Computed values

Ta4Co7Ag (space group R-3m), -3% uniaxial strain along [1-100] | DFT (PBEsol) | magnetic moment 0.01 Bohr magnetons per atom
LiFeBr2I2 (space group C2, no. 5), under biaxial strain of -0.75% in the (001) plane | DFT (PBEsol) | magnetic moment 0.00 Bohr magnetons per atom
Nb2CoSb (space group P2_1/m, no. 11) | PBEsol+SOC | magnetic moment 0.21 Bohr magnetons per atom
ScMnNS (space group P4/mmm) | DFT-LDA | magnetic moment 0.81 Bohr magnetons per atom
Fe4CoAl5 (space group P4/mmm) | BEEF-vdW | magnetic moment 0.26 Bohr magnetons per atom
CoNi4Cu3 (space group P2/m, no. 10) | HLE17 | magnetic moment 0.38 Bohr magnetons per atom
CsCrTe2 (space group R3m, no. 160), external pressure of 0.5 GPa | MGGAC | magnetic moment 0.75 Bohr magnetons per atom
Mn2FePb3 (space group Cmmm, no. 65), fixed Mn2FeSn3 cell | DFT (PBEsol) | magnetic moment 0.99 Bohr magnetons per atom
Ca2NiO4 (space group I4/mmm, no. 139), collinear AFM, moments changing sign from one (001) plane to the next | HSE06 hybrid DFT (remark: doubtful: the run may have ended in a false, metastable or unconverged electronic or spin state) | magnetic moment 0.00 Bohr magnetons per atom
TiCo4Al3 (space group I4/mmm, no. 139), external pressure of 9 GPa | DFT (PBEsol) | magnetic moment 0.07 Bohr magnetons per atom
Sr6FeCoC8 (space group P-1, no. 2) | r2SCAN meta-GGA | magnetic moment 0.11 Bohr magnetons per atom
LaNiO6Cl (space group P312) | r2SCAN meta-GGA (remark: not the ground state) | magnetic moment 0.22 Bohr magnetons per atom
Cu4Ni2SiGeO10 (space group Cm, no. 8), ε = +2.25% along [001], all other strain components zero | r2SCAN meta-GGA (remark: doubtful: two programs disagree under PBEsol) | magnetic moment 0.44 Bohr magnetons per atom
C4H12Br4FeP (space group F-43m, no. 216), external pressure of 1.5 GPa | HSE06+D3 | magnetic moment 0.23 Bohr magnetons per atom
TiNiPb (space group F-43m, no. 216), fixed TiPtPb cell | r2SCAN meta-GGA | magnetic moment 0.00 Bohr magnetons per atom
NiCo5Ge3 (space group P6_3/mcm, no. 193) | r2SCAN meta-GGA | magnetic moment 0.28 Bohr magnetons per atom